DFT results

AM05 predicts that fluorite-type CoSi2 (space group Fm-3m) (+2% biaxial strain in the (001) plane) has a product of resistivity and electron mean free path in the ab plane of 9.021 10⁻¹⁶ Ω m², a bulk resistivity × MFP, c direction of 9.979 10⁻¹⁶ Ω m², an elastic strain energy of 7.387 meV/atom and a mean in-plane normal stress in the tension-positive convention of 4.801 GPa.
DFT-r2SCAN gives scandium monotelluride (space group P-6m2) a product of resistivity and electron mean free path in the ab plane of 11.86 10⁻¹⁶ Ω m², a bulk resistivity × MFP, c direction of 13.68 10⁻¹⁶ Ω m² and an energy per atom referenced to the NiAs-type structure of 106.7 meV/atom.